Calculated properties

Al2CeGe2 (P-3m1), (10-11) slab, film thickness 9.7 Å by BEEF-vdW -> density of states within about 0.2 eV of the Fermi level 1.393 states/eV per atom, spin polarisation near the Fermi level 71.44 %, largest spin moment on one atom 1.016 μB